Simulation summary

PBEsol on HSE06 geometries gives a vacancy on the Zn sublattice next to a H interstitial defect (V_{Zn}–H_{i}) in IGZO (P2/m) (Ga and Zn ordered in rows, charge 0, spin 1/2, about C1 symmetry, nucleus: Zn with 4 O at 1.97 to 2.00 Å, 2.0 Å from the atom with the most spin) (remark: this charge is never the stable one) a ⁶⁷Zn electric quadrupole coupling e²qQ/h of 8.33 MHz and a Voronoi atomic spin population ρ of 0.016 electrons.
DD-PBE0 on HSE06 geometries gives a Mg-on-Zn substitution next to a vacancy on the Zn sublattice (MgZn–VZn) in B4 zinc oxide (charge 0, spin 1, about C1 symmetry, nucleus: Zn with 4 O at 1.93 to 2.01 Å, 3.97 Å from the atom with the most spin) a ⁶⁷Zn electric quadrupole coupling e²qQ/h of 16.8 MHz and a Voronoi atomic spin population ρ of 0.009 electrons.
r²SCAN on HSE06 geometries gives a Zn-on-In substitution (ZnIn) in cubic indium oxide (charge 0, spin 1/2, on the In site with 6 O at a mean 2.19 Å, about C2 symmetry, nucleus: Zn with 6 O at 2.10 to 2.20 Å, part of the defect, 2.1 Å from the atom with the most spin) (remark: a lower, rearranged state exists) a ⁶⁷Zn electric quadrupole coupling e²qQ/h of -3.75 MHz and a Voronoi atomic spin population ρ of 0.034 electrons.
PBEsol on HSE06 geometries predicts that substitutional Al next to substitutional Zn (AlSi–ZnSi) in diamond cubic silicon (charge 0, spin 1/2, about Cs symmetry, nucleus: Zn with 3 Si at 2.32 to 2.39 Å and 1 Al at 2.88 Å, part of the defect, 2.39 Å from the atom with the most spin) (remark: the cell is far too small for this state) has a ⁶⁷Zn electric quadrupole coupling e²qQ/h of 55.3 MHz and a Voronoi atomic spin population ρ of 0.059 electrons.